## PaTeClO6 (Imma)
DFT (r2SCAN) results
minimum Cl–O interatomic distance: 1.69 Å
minimum Te–O interatomic distance: 1.91 Å
minimum Pa–O interatomic distance: 2.09 Å

## Nb6RhAl (Pm-3)
DFT (r2SCAN) results
minimum Nb–Nb interatomic distance: 2.55 Å
minimum Nb–Rh interatomic distance: 2.88 Å
minimum Nb–Al interatomic distance: 2.89 Å

## LaTcNiSi2 (I-4m2)
DFT (r2SCAN) results
minimum Ni–Si interatomic distance: 2.37 Å
minimum Tc–Si interatomic distance: 2.37 Å
minimum La–Si interatomic distance: 3.22 Å

## Fe2Ni (Cmcm)
DFT (r2SCAN) results
minimum Fe–Ni interatomic distance: 2.44 Å

## RaCuSF (P4/nmm)
DFT (r2SCAN) results
minimum Cu–S interatomic distance: 2.44 Å
minimum Ra–F interatomic distance: 2.69 Å

## MnAu4Zn3 (I4/mmm)
DFT (r2SCAN) results
minimum Au–Zn interatomic distance: 2.72 Å
minimum Mn–Au interatomic distance: 2.75 Å

## Ca3Co7B2 (R-3m)
DFT (r2SCAN) results
minimum Co–B interatomic distance: 2.03 Å
minimum Co–Co interatomic distance: 2.51 Å
minimum Ca–Co interatomic distance: 2.95 Å

## FeRhGe2 (Pmc21)
DFT (r2SCAN) results
minimum Rh–Ge interatomic distance: 2.42 Å
minimum Fe–Ge interatomic distance: 2.45 Å

## FeAl12 (Im-3)
DFT (r2SCAN) results
minimum Fe–Al interatomic distance: 2.66 Å

## NaPmSe2 (R-3m)
r²SCAN+rVV10 results
minimum Pm–Se interatomic distance: 2.94 Å
minimum Na–Se interatomic distance: 3.03 Å

## Y4Ir2Zn (R-3m)
DFT (r2SCAN) results
minimum Y–Ir interatomic distance: 2.91 Å
minimum Y–Zn interatomic distance: 3.01 Å

## La4CoSn2 (I4/mmm)
DFT (r2SCAN) results
minimum La–Co interatomic distance: 2.51 Å
minimum La–Sn interatomic distance: 3.28 Å

## La2Rh3Si5 (Ibam)
DFT (r2SCAN) results
minimum Rh–Si interatomic distance: 2.44 Å
minimum La–Si interatomic distance: 3.07 Å

## Ba2NiAs3 (Fmmm)
r²SCAN+rVV10 results
minimum Ni–As interatomic distance: 2.25 Å
minimum Ba–As interatomic distance: 3.33 Å

## Tl2CoCr2Se6 (C2/m)
DFT (r2SCAN) results
minimum Co–Se interatomic distance: 2.42 Å
minimum Cr–Se interatomic distance: 2.51 Å
minimum Tl–Se interatomic distance: 3.18 Å

## SrCaPt2Ga2 (P-3m1)
DFT (r2SCAN) results
minimum Pt–Ga interatomic distance: 2.51 Å
minimum Ca–Pt interatomic distance: 3.13 Å
minimum Sr–Ga interatomic distance: 3.36 Å

## C16H16FN3O4 (P-1)
r²SCAN+rVV10 results
minimum H–O interatomic distance: 1.00 Å
minimum H–N interatomic distance: 1.01 Å
minimum C–H interatomic distance: 1.08 Å
minimum C–N interatomic distance: 1.31 Å
minimum C–O interatomic distance: 1.34 Å
minimum C–F interatomic distance: 1.35 Å

## SrFeRhP2 (I-4m2)
DFT (r2SCAN) results
minimum Fe–P interatomic distance: 2.30 Å
minimum Rh–P interatomic distance: 2.30 Å
minimum Sr–P interatomic distance: 3.29 Å

## VRh5Pt6 (Immm)
DFT (r2SCAN) results
minimum Rh–Pt interatomic distance: 2.65 Å
minimum Rh–Rh interatomic distance: 2.68 Å
minimum V–Rh interatomic distance: 2.68 Å

## Sc2WCo5B2 (P4/mbm)
DFT (r2SCAN) results
minimum Co–B interatomic distance: 2.07 Å
minimum W–Co interatomic distance: 2.54 Å
minimum Sc–B interatomic distance: 2.58 Å

## Li2VOF4 (Cc)
r²SCAN+U results
minimum V–O interatomic distance: 1.65 Å
minimum Li–F interatomic distance: 1.87 Å
minimum V–F interatomic distance: 1.88 Å

## Y3NiPd2In3 (P-62m)
DFT (r2SCAN) results
minimum Ni–In interatomic distance: 2.67 Å
minimum Pd–In interatomic distance: 2.93 Å
minimum Y–Pd interatomic distance: 2.98 Å

## LaCu2Al3 (P6/mmm)
DFT (r2SCAN) results
minimum Cu–Al interatomic distance: 2.59 Å
minimum La–Cu interatomic distance: 3.15 Å

## Ba2AuP3 (P21/c)
r²SCAN+rVV10 results
minimum P–P interatomic distance: 2.21 Å
minimum Au–P interatomic distance: 2.43 Å
minimum Ba–P interatomic distance: 3.20 Å

## Ir2In9 (P21/c)
DFT (r2SCAN) results
minimum Ir–In interatomic distance: 2.67 Å

## Y2SiCl2 (R-3m)
r²SCAN+rVV10 results
minimum Y–Cl interatomic distance: 2.81 Å
minimum Y–Si interatomic distance: 2.84 Å

## LaY3In2 (Pmc21)
DFT (r2SCAN) results
minimum Y–In interatomic distance: 3.08 Å
minimum La–La interatomic distance: 3.43 Å

## Ca2Pt5Cu2In (P4/mbm)
DFT (r2SCAN) results
minimum Pt–Cu interatomic distance: 2.54 Å
minimum Ca–Cu interatomic distance: 2.68 Å
minimum Pt–In interatomic distance: 2.84 Å

## Tl4GeBr6 (P4/mnc)
r²SCAN+rVV10 results
minimum Ge–Br interatomic distance: 2.77 Å
minimum Tl–Br interatomic distance: 3.26 Å

## Sr2La2In3 (R-3m)
DFT (r2SCAN) results
minimum La–In interatomic distance: 3.36 Å
minimum Sr–In interatomic distance: 3.49 Å

## Ba2SI2 (R-3m)
r²SCAN+rVV10 results
minimum Ba–S interatomic distance: 3.26 Å
minimum Ba–I interatomic distance: 3.40 Å

## MnPt8Cu2 (C2/m)
DFT (r2SCAN) results
minimum Pt–Cu interatomic distance: 2.66 Å
minimum Pt–Pt interatomic distance: 2.69 Å
minimum Mn–Pt interatomic distance: 2.73 Å